DFT results

- AlPSnS (space group P3m1, trigonal): DD-RSH-CAM computed smallest direct gap 1.961 eV
- Sc2InAlN4 (space group P3m1): WC computed smallest direct gap 1.760 eV